Computed values

crystal  symmetry  system  method  remark  result
LuAgSn  P63mc  -  HISS  -  theoretical energy gap 0.00 eV
rhombohedral SnMgC2O6  #148  neutral missing C atom, 40-atom simulation cell, with respect to the elemental phases  TM  doubtful: it includes the strain energy of another functional's geometry  E_form 4.81 eV
CuCdBi  F-43m  -  hybrid DFT (HSE06)  -  theoretical energy gap 0.00 eV
orthorhombic ordered Sn0.5Ge0.5  #51  -  DFT (r2SCAN)  -  DOS within ~0.2 eV of EF 0.063 states/eV per atom
MgVF6  R-3  O substituting for F, 1 in 24  DFT (PBEsol)  doubtful: the cells may differ in a second way, such as a distortion that only some of them made, so their differences needn't come from the stated change  DOS within ~0.4 eV of EF 0.446 states/eV per atom
triclinic Zn2Cd5Se3Te4  #1  neutral missing Te atom (site 1 of 4), 28-atom simulation cell, with respect to the elemental phases  PET-MAD-S 1.6 (machine-learned potential)  -  E_form 2.88 eV
tetragonal intermetallic MgSc2Mn  #123  -  MACE-MPA-0 (machine-learned potential)  -  bulk modulus K 38 GPa
BiScTe3  R3m  sheet, 1 layer  LDA+SOC  doubtful  CBM depth below vacuum 5.11 eV